Calculated properties

* orthorhombic LiGe2N3 (space group Cmc2_1), gap: HSE06, wavelength: 589, thickness: 500: r2SCAN calculated Kane energy E_P of the lowest direct interband transition 0.00 eV